1. Sr2Sn (Pnma): r²SCAN+rVV10 electron density-of-states effective mass 0.32 m0, m*e along the lightest axis 0.12 m0, heaviest principal electron mass 0.61 m0, energy separation to the next conduction band at the CBM 0.65 eV, m*_DOS,h 0.81 m0, lowest hole effective mass in any crystal direction 0.19 m0
2. LaMgPb (P-62m): GGA-PBE theoretical density 6.87 g/cm^3, energy above the convex hull of competing phases 0 meV per atom, crystal binding energy relative to isolated atoms 3.33 eV atom⁻¹, density of states at the Fermi energy 1.05 per eV per atom
3. ErSI (R-3m): r²SCAN+rVV10 (remark: 4f moments left out) magnetic moment per atom 0.00 μB per atom
4. BeSnF4 (Pbcn): the Bethe-Salpeter equation (on r²SCAN's bands) Bethe-Salpeter binding energy Eb of the first singlet exciton 1.028 eV, energy separation from S1 to the first bright excitonic state 453 meV, E(first non-dark singlet) − E(S1) 453 meV, total oscillator strength f_tot of the first bright exciton 1.58 per nm³, first bright exciton's oscillator strength in its most strongly absorbed polarisation 4.7 per nm³, exciton singlet–triplet splitting 1191.4 meV
5. CsNbN2 (Fd-3m): HSE magnetic moment per atom 0.00 μB per atom
6. RbLaO2 (R-3m): HSE (remark: without LO-TO splitting) highest-frequency Γ mode without LO–TO splitting 423 1/cm
7. SrHfO3 (Pnma): r²SCAN high-frequency relative permittivity 4.08, frequency of the lowest Γ-point optical mode 88 1/cm, top of the phonon spectrum at Γ with the LO–TO correction applied 813 1/cm, mean infrared-active phonon frequency 169 1/cm
8. AgBiP2S6 (C2): HSE magnetic moment per atom 0.00 μB per atom
9. Na2CuAs (Cmcm): r²SCAN static dielectric constant κ 14.9
10. RbTiF5 (Pmmn): r²SCAN theoretical density 3.56 g/cm^3, crystal binding energy relative to isolated atoms 4.96 eV atom⁻¹
11. K2SeBr2Cl4 (I4/m): HSE calculated E_gap 2.80 eV
12. LiInF4 (Pbcn): HSE calculated minimum direct energy gap 6.69 eV